Computed values

Within DFT-PBE, a (010)-oriented surface of TaNbP2 (#44) (8.4-Å-thick slab) is found to have a surface energy of 2.73 J/m^2.
A neutral S vacancy (site 3 of 3) in Zn4S3Se (P3m1) (32-atom cell, from the pure elements) was studied in PBEsol+D3 (remark: doubtful: it includes the strain energy of another functional's geometry), where its E_f equals 4.31 eV.
A neutral palladium vacancy in L12 Pd3Au (32-atom simulation cell) was studied in DFT-r2SCAN, where its avg. 1NN radial relaxation around the defect (+ outward, − inward) equals -0.042 Å and its max. displacement of host atoms equals 0.062 Å.
An isolated sheet of ZrTaSnSe6 was studied in DFT-PBEsol, where its electronic density of states near the Fermi level (within about 0.4 eV) equals 0.294 states/eV per atom.
Within DFT-PBEsol, AlInB2N4 (#8) (remark: doubtful: the cell and its end members may not have kept one structure) is found to have an enthalpy of mixing ΔH_mix from the Cm end members AlBN2 and InBN2 of 27.71 meV/atom.
Within r2SCAN+rVV10, a (111)-oriented surface of diamond (carbon) (film thickness: 10.3 Å, termination: H) is found to have a VBM depth below vacuum of 3.64 eV.
A (100)-oriented surface of AgCuAu2Sn2 (#71) (6.0-Å-thick slab) was studied in DFT-PBE, where its surface energy equals 0.66 J/m^2.
Within DFT-PBE, P substituting for Te (site 3 of 6) in Hg6ZnSeTe6 (R3m) (5.56% P) (remark: doubtful) is found to have a lattice constant c of 79.41 Å.
CdBe4Se5 (#119) was studied in MACE-MPA-0+D3(BJ) (machine-learned potential), where its E_form equals -0.71 eV atom⁻¹.
HfSc3N4 (#221) was studied in DFT-PBE, where its polycrystalline transverse sound velocity equals 5.069 km s⁻¹ and its elastic-constant Debye temperature T_D equals 737.6 K.
Within r2SCAN+D3(BJ)-ATM, InGa3Al2P6 (#5) is found to have an orientationally averaged electronic relative permittivity ε_r,∞ of 8.725 and a long-wavelength refractive index n_∞ averaged over polarisation directions of 2.954.
hafnium titanate (#109) was studied in PET-OMat-S+D3(BJ) (machine-learned potential), where its V/N equals 11.5 Å³/atom.